Calculated properties

formula & space group & case & method & remark & result \\
\hline
PtRhNiAl3 & I4/mmm & - & r²SCAN+rVV10 & - & volume 13.0 A^3/atom \\
L12 CrPt3 & Pm-3m & Ta_Pt, 1/24 substitution & HSE06 hybrid DFT & - & DOS within ~0.4 eV of E_F 0.532 states/eV per atom; electron spin polarization in an energy window around E_F 23.04 %; cell spin magnetic moment 28.96 Bohr magnetons; max. atomic spin moment m_s 3.410 Bohr magnetons \\
Co2PdNi3 & C2/m & - & r2SCAN meta-GGA & - & volume 11.4 A^3/atom \\
ordered Sn0.5Ge0.25Si0.25(010) surface & Pm & H-capped slab of thickness 14.8 Å & DFT-LDA & - & theoretical electronic band gap 0.59 eV \\
TiSn2S2Se4 & P-3m1 & Cl_Se (next to 3 Ti), 1/16 substitution & r²SCAN+D3(BJ) & doubtful & energy of substitution -0.97 eV \\
Al2S2Se & C2/m & sheet, 2 layers & HISS & - & electron affinity χ 3.34 eV \\
LaTaO4 & Cmc21 & C_O (site 1 of 4), dopant: C, 12.5% & HSE06 hybrid DFT & doubtful & max. atomic spin moment m_s 1.108 Bohr magnetons \\
KYO2(11-20) surface & P63/mmc & film thickness 8.6 Å & HSE06 hybrid DFT & - & theoretical electronic band gap 2.99 eV \\
Co7Ga3 & C2/m & (100) surface, 11.3 Å film & HSE06 hybrid DFT & - & theoretical electronic band gap 0.00 eV \\
Au5Cu & Amm2 & - & BEEF-vdW & - & theoretical electronic band gap 0.00 eV \\
Y2RhSi2(100) surface & P4/mbm & film thickness 13.0 Å & r2SCAN meta-GGA & - & theoretical electronic band gap 0.00 eV \\
Au3Sb2 & Pbam & - & DFT (PBEsol) & - & volume 24.3 A^3/atom \\